First-principles data

* Ga5AlN6 (space group R3), [0001] axis strained uniaxially by +1%: HSE06@PBE computed minimum vertical band gap 3.466 eV